- 3C-SiC (space group #216), Na_{i}, q = +1, n_def = 1 × 10²⁰ cm⁻³, no scattering by free carriers: r2SCAN + T-matrix and Boltzmann transport (remark: this method missed its lab check on dopants that give free carriers; the defect's scattering is probably a little low) defect contribution to the mean phonon scattering rate at 2 THz 0.15 ns⁻¹, defect contribution to the mean phonon scattering rate at 3 THz 0.91 ns⁻¹, defect contribution to the mean phonon scattering rate at 4 THz 3.5 ns⁻¹, defect contribution to the mean phonon scattering rate at 6 THz 30 ns⁻¹, defect contribution to the mean phonon scattering rate at 8 THz 120 ns⁻¹, defect contribution to the mean phonon scattering rate at 12 THz 210 ns⁻¹
- GaAs, Sr_{Ga}, charge state -1, off-center Sr, free-carrier scattering neglected, defect concentration 1×10²⁰ cm⁻³: HSE06 (partly with r2SCAN force constants) + T-matrix and Boltzmann transport (remark: the same calculation in r2SCAN missed its lab check on dopants that give free carriers; the defect's scattering is probably a little low; from a small supercell, whose images affect the defect strongly) defect contribution to the mean phonon scattering rate at 0.5 THz 0.28 ns⁻¹, defect contribution to the mean phonon scattering rate at 1 THz 69 ns⁻¹, defect contribution to the mean phonon scattering rate at 1.5 THz 92 ns⁻¹, defect contribution to the mean phonon scattering rate at 2 THz 93 ns⁻¹, defect contribution to the mean phonon scattering rate at 3 THz 64 ns⁻¹, defect contribution to the mean phonon scattering rate at 4 THz 30 ns⁻¹
- beta-Ga2O3, Al_{Ga}, tet. Ga position, uncharged, defect conc. 1E20 cm-3: HSE06 (partly with r2SCAN force constants) + T-matrix and Boltzmann transport (remark: the same calculation in r2SCAN missed its lab check; the longest shear waves are probably too slow) defect contribution to the mean phonon scattering rate at 1 THz 0.037 ns⁻¹
- C (space group #227), B_{i}, q = +1, n_def = 1 × 10²⁰ cm⁻³, no scattering by free carriers: PBEsol (partly with r2SCAN force constants) + T-matrix and Boltzmann transport (remark: the same calculation in r2SCAN missed its lab check on dopants that give free carriers; from a small supercell, whose images affect the defect strongly) defect contribution to the mean phonon scattering rate at 4 THz 5.4 ns⁻¹, defect contribution to the mean phonon scattering rate at 6 THz 68 ns⁻¹, defect contribution to the mean phonon scattering rate at 8 THz 330 ns⁻¹, defect contribution to the mean phonon scattering rate at 12 THz 250 ns⁻¹, defect contribution to the mean phonon scattering rate at 16 THz 160 ns⁻¹, defect contribution to the mean phonon scattering rate at 24 THz 98 ns⁻¹
- InP, Mo_{In}, 1 × 10^20 defects per cm^3, each with charge +1 and 2 unpaired electrons, no phonon scattering by free carriers: PBEsol (partly with r2SCAN force constants) + T-matrix and Boltzmann transport (remark: the same calculation in r2SCAN missed its lab check on dopants that give free carriers; the defect's scattering is probably a little low; leaves out scattering by the defect's spin or reorientation) defect contribution to the mean phonon scattering rate at 0.5 THz 0.020 ns⁻¹, defect contribution to the mean phonon scattering rate at 1 THz 0.94 ns⁻¹, defect contribution to the mean phonon scattering rate at 1.5 THz 15 ns⁻¹, defect contribution to the mean phonon scattering rate at 2 THz 48 ns⁻¹, defect contribution to the mean phonon scattering rate at 3 THz 8.1 ns⁻¹
- zinc-blende GeSi, O_{i}, ordered cell, neutral defect density 1e20 cm⁻³: r2SCAN + T-matrix and Boltzmann transport (remark: this method missed its lab check; the real, disordered material conducts heat much less well; rough, as an atom is too loosely held to be harmonic) defect contribution to the mean phonon scattering rate at 0.5 THz 0.0027 ns⁻¹, defect contribution to the mean phonon scattering rate at 1 THz 17 ns⁻¹, defect contribution to the mean phonon scattering rate at 1.5 THz 1.0 ns⁻¹, defect contribution to the mean phonon scattering rate at 2 THz 7.8 ns⁻¹, defect contribution to the mean phonon scattering rate at 3 THz 47 ns⁻¹, defect contribution to the mean phonon scattering rate at 4 THz 39 ns⁻¹
- wurtzite GaN (space group P63mc), interstitial Si, charge +4, no free-carrier scattering, 1e20 defects/cm³: PBEsol (partly with r2SCAN force constants) + T-matrix and Boltzmann transport (remark: the same calculation in r2SCAN missed its lab check on dopants that give free carriers; the defect's scattering is probably a little low) defect contribution to the mean phonon scattering rate at 1 THz 0.21 ns⁻¹, defect contribution to the mean phonon scattering rate at 1.5 THz 1.3 ns⁻¹, defect contribution to the mean phonon scattering rate at 2 THz 6.5 ns⁻¹, defect contribution to the mean phonon scattering rate at 3 THz 130 ns⁻¹, defect contribution to the mean phonon scattering rate at 4 THz 140 ns⁻¹, defect contribution to the mean phonon scattering rate at 6 THz 170 ns⁻¹
- ZnInGaO4 (space group #160), V_O, ordered crystal model, O site in a 1 Ga/3 In coordination shell, defect charge q = +2, N_def = 1×10^20 cm^-3, phonon-electron scattering omitted: HSE06 (partly with r2SCAN force constants) + T-matrix and Boltzmann transport (remark: the same calculation in r2SCAN missed its lab check on dopants that give free carriers; the defect's scattering is probably a little low; the real, disordered material conducts heat much less well; a lower structure may have been missed; this charge state may not be the stable one) defect contribution to the mean phonon scattering rate at 0.5 THz 0.021 ns⁻¹, defect contribution to the mean phonon scattering rate at 1 THz 0.36 ns⁻¹, defect contribution to the mean phonon scattering rate at 1.5 THz 1.9 ns⁻¹, defect contribution to the mean phonon scattering rate at 2 THz 8.3 ns⁻¹, defect contribution to the mean phonon scattering rate at 3 THz 62 ns⁻¹, defect contribution to the mean phonon scattering rate at 4 THz 78 ns⁻¹
- beta-Si3N4 (space group #176), Cr_{Si}, charge q = 0, 2S = 2, n_def = 1×10²⁰ cm⁻³: r2SCAN + T-matrix and Boltzmann transport (remark: this method missed its lab check; leaves out scattering by the defect's spin or reorientation; this method makes the pure crystal's conductivity far too high) defect contribution to the mean phonon scattering rate at 2 THz 0.52 ns⁻¹, defect contribution to the mean phonon scattering rate at 3 THz 7.0 ns⁻¹, defect contribution to the mean phonon scattering rate at 4 THz 18 ns⁻¹, defect contribution to the mean phonon scattering rate at 6 THz 160 ns⁻¹, defect contribution to the mean phonon scattering rate at 8 THz 130 ns⁻¹, defect contribution to the mean phonon scattering rate at 12 THz 100 ns⁻¹
- monoclinic HfO2 (space group P21/c), interstitial H, charge -1, no free-carrier scattering, 1e20 defects/cm³: HSE06 (partly with r2SCAN force constants) + T-matrix and Boltzmann transport (remark: the same calculation in r2SCAN missed its lab check on dopants that give free carriers; the defect's scattering is probably a little low; the host's anharmonic force constants fit less well than usual) defect contribution to the mean phonon scattering rate at 1.5 THz 2.9 ns⁻¹, defect contribution to the mean phonon scattering rate at 2 THz 22 ns⁻¹, defect contribution to the mean phonon scattering rate at 3 THz 38 ns⁻¹, defect contribution to the mean phonon scattering rate at 4 THz 42 ns⁻¹, defect contribution to the mean phonon scattering rate at 6 THz 59 ns⁻¹, defect contribution to the mean phonon scattering rate at 8 THz 83 ns⁻¹
- MgO, B_{Mg}, charge state +1, off-center B, free-carrier scattering neglected, defect concentration 1×10²⁰ cm⁻³: r2SCAN + T-matrix and Boltzmann transport (remark: this method missed its lab check on dopants that give free carriers; the defect's scattering is probably a little low) defect contribution to the mean phonon scattering rate at 2 THz 1.1 ns⁻¹, defect contribution to the mean phonon scattering rate at 3 THz 5.3 ns⁻¹, defect contribution to the mean phonon scattering rate at 4 THz 16 ns⁻¹, defect contribution to the mean phonon scattering rate at 6 THz 150 ns⁻¹, defect contribution to the mean phonon scattering rate at 8 THz 150 ns⁻¹, defect contribution to the mean phonon scattering rate at 12 THz 210 ns⁻¹
- Si, F_{Si}, neutral charge state, 1 unpaired electron, off-site F, resembling a vacancy–interstitial pair, defect concentration 1 × 10²⁰ cm⁻³: PBEsol (partly with r2SCAN force constants) + T-matrix and Boltzmann transport (remark: the same calculation in r2SCAN missed its lab check; leaves out scattering by the defect's spin or reorientation; rough, as its spin state depends on the k-points; rough, as an atom is too loosely held to be harmonic) defect contribution to the mean phonon scattering rate at 1 THz 2.2 ns⁻¹, defect contribution to the mean phonon scattering rate at 1.5 THz 78 ns⁻¹, defect contribution to the mean phonon scattering rate at 2 THz 270 ns⁻¹, defect contribution to the mean phonon scattering rate at 3 THz 160 ns⁻¹, defect contribution to the mean phonon scattering rate at 4 THz 140 ns⁻¹, defect contribution to the mean phonon scattering rate at 6 THz 160 ns⁻¹
- zinc-blende BAs, Fe_{i}, charge q = 0, 2S = 2, n_def = 1×10²⁰ cm⁻³: PBEsol (partly with r2SCAN force constants) + T-matrix and Boltzmann transport (remark: the same calculation in r2SCAN missed its lab check; leaves out scattering by the defect's spin or reorientation; from a small supercell, whose images affect the defect strongly) defect contribution to the mean phonon scattering rate at 1.5 THz 0.27 ns⁻¹, defect contribution to the mean phonon scattering rate at 2 THz 0.97 ns⁻¹, defect contribution to the mean phonon scattering rate at 3 THz 8.0 ns⁻¹, defect contribution to the mean phonon scattering rate at 4 THz 57 ns⁻¹, defect contribution to the mean phonon scattering rate at 6 THz 95 ns⁻¹, defect contribution to the mean phonon scattering rate at 8 THz 44 ns⁻¹
- GaP, W_{Ga}, q = -1, n_def = 1 × 10²⁰ cm⁻³, no scattering by free carriers: PBEsol (partly with r2SCAN force constants) + T-matrix and Boltzmann transport (remark: the same calculation in r2SCAN missed its lab check on dopants that give free carriers; the defect's scattering is probably a little low; from a small supercell, whose images affect the defect strongly) defect contribution to the mean phonon scattering rate at 0.5 THz 0.034 ns⁻¹, defect contribution to the mean phonon scattering rate at 1 THz 0.65 ns⁻¹, defect contribution to the mean phonon scattering rate at 1.5 THz 5.4 ns⁻¹, defect contribution to the mean phonon scattering rate at 2 THz 53 ns⁻¹, defect contribution to the mean phonon scattering rate at 3 THz 55 ns⁻¹
- BN (space group #216), H_{N}, q = +2, n_def = 1 × 10²⁰ cm⁻³, no scattering by free carriers: r2SCAN + T-matrix and Boltzmann transport (remark: this method missed its lab check on dopants that give free carriers; the defect's scattering is probably a little low) defect contribution to the mean phonon scattering rate at 3 THz 0.53 ns⁻¹, defect contribution to the mean phonon scattering rate at 4 THz 1.8 ns⁻¹, defect contribution to the mean phonon scattering rate at 6 THz 12 ns⁻¹, defect contribution to the mean phonon scattering rate at 8 THz 63 ns⁻¹, defect contribution to the mean phonon scattering rate at 12 THz 240 ns⁻¹, defect contribution to the mean phonon scattering rate at 16 THz 120 ns⁻¹
- alpha-Al2O3 (space group #167), Li_{Al}, q = -2, n_def = 1 × 10²⁰ cm⁻³, no scattering by free carriers: HSE06 (partly with r2SCAN force constants) + T-matrix and Boltzmann transport (remark: the same calculation in r2SCAN missed its lab check on dopants that give free carriers; the defect's scattering is probably a little low) defect contribution to the mean phonon scattering rate at 2 THz 0.32 ns⁻¹, defect contribution to the mean phonon scattering rate at 3 THz 1.4 ns⁻¹, defect contribution to the mean phonon scattering rate at 4 THz 4.0 ns⁻¹, defect contribution to the mean phonon scattering rate at 6 THz 26 ns⁻¹, defect contribution to the mean phonon scattering rate at 8 THz 73 ns⁻¹, defect contribution to the mean phonon scattering rate at 12 THz 140 ns⁻¹
- wurtzite ZnO (space group P63mc), Sc on Zn's site, charge +1, no free-carrier scattering, 1e20 defects/cm³: r2SCAN + T-matrix and Boltzmann transport (remark: this method missed its lab check on dopants that give free carriers; the defect's scattering is probably a little low; the longest shear waves are probably too slow) defect contribution to the mean phonon scattering rate at 0.5 THz 0.064 ns⁻¹, defect contribution to the mean phonon scattering rate at 1 THz 0.59 ns⁻¹
- zinc-blende AlAs (space group F-43m), H on As's site, neutral, H relaxed off the site, like an interstitial beside a vacancy, 1e20 defects/cm³: PBEsol (partly with r2SCAN force constants) + T-matrix and Boltzmann transport (remark: the same calculation in r2SCAN missed its lab check) defect contribution to the mean phonon scattering rate at 0.5 THz 0.12 ns⁻¹, defect contribution to the mean phonon scattering rate at 1 THz 2.6 ns⁻¹, defect contribution to the mean phonon scattering rate at 1.5 THz 34 ns⁻¹, defect contribution to the mean phonon scattering rate at 2 THz 72 ns⁻¹, defect contribution to the mean phonon scattering rate at 3 THz 100 ns⁻¹, defect contribution to the mean phonon scattering rate at 4 THz 89 ns⁻¹
- rutile SnO2 (space group #136), H_{O}, q = +1, n_def = 1 × 10²⁰ cm⁻³, no scattering by free carriers: HSE06 (partly with r2SCAN force constants) + T-matrix and Boltzmann transport (remark: the same calculation in r2SCAN missed its lab check on dopants that give free carriers; the defect's scattering is probably a little low) defect contribution to the mean phonon scattering rate at 1.5 THz 15 ns⁻¹, defect contribution to the mean phonon scattering rate at 2 THz 150 ns⁻¹, defect contribution to the mean phonon scattering rate at 3 THz 71 ns⁻¹, defect contribution to the mean phonon scattering rate at 4 THz 41 ns⁻¹, defect contribution to the mean phonon scattering rate at 6 THz 40 ns⁻¹, defect contribution to the mean phonon scattering rate at 8 THz 52 ns⁻¹
- bixbyite In2O3, Co_{In}, In site with S6 symmetry, neutral charge state, defect concentration 1 × 10²⁰ cm⁻³: PBEsol (partly with r2SCAN force constants) + T-matrix and Boltzmann transport (remark: the same calculation in r2SCAN missed its lab check) defect contribution to the mean phonon scattering rate at 0.5 THz 0.016 ns⁻¹, defect contribution to the mean phonon scattering rate at 1 THz 0.22 ns⁻¹, defect contribution to the mean phonon scattering rate at 1.5 THz 1.0 ns⁻¹, defect contribution to the mean phonon scattering rate at 2 THz 3.4 ns⁻¹, defect contribution to the mean phonon scattering rate at 3 THz 30 ns⁻¹, defect contribution to the mean phonon scattering rate at 4 THz 41 ns⁻¹
- AlN, O_{i}, q = -2, n_def = 1 × 10²⁰ cm⁻³, no scattering by free carriers: r2SCAN + T-matrix and Boltzmann transport (remark: this method missed its lab check on dopants that give free carriers; the defect's scattering is probably a little low) defect contribution to the mean phonon scattering rate at 2 THz 2.4 ns⁻¹, defect contribution to the mean phonon scattering rate at 3 THz 17 ns⁻¹, defect contribution to the mean phonon scattering rate at 4 THz 110 ns⁻¹, defect contribution to the mean phonon scattering rate at 6 THz 190 ns⁻¹, defect contribution to the mean phonon scattering rate at 8 THz 150 ns⁻¹, defect contribution to the mean phonon scattering rate at 12 THz 150 ns⁻¹